compound  space group  case  method  remark  dE_f/dε_∥ ((001) biaxial strain, tension positive, charge state +1, E_F = E_VBM) [meV/%]  formation energy strain slope, uniaxial tension ∥ [100], q = +1, E_F − E_VBM = 0 [meV/%]
polar orthorhombic HfO2  Pca21, No. 29  point defect W(Hf), most stable geometry for each charge state  r2SCAN meta-GGA  the supercell may bias an open shell's anisotropy; not checked against measurements  76  2